formula, space group, method, calculated energy band gap [eV]
MgCd5S5Se, P3m1, GW (G0W0 from r2SCAN), 2.5